Calculated properties

| compound | case | method | remark | modification-induced vacuum level shift, measured against the potential deep inside the slab [eV] |
|---|---|---|---|---|
| initially bare MgO(100), after replacing 2.8 O per nm² by 2 Br each | 1.41 nm² cell | RPBE//r2SCAN+rVV10 | a rebuilt layer, which a real surface needn't reach | 2.28 |
| (-111) surface of hydroxylated monoclinic ZrO2, 4.5 bridging OH groups per nm², following adsorption of 4.5 HF per nm² | 1.33 nm² slab cell | RPBE//r2SCAN+rVV10 | a rebuilt layer, which a real surface needn't reach | 0.64 |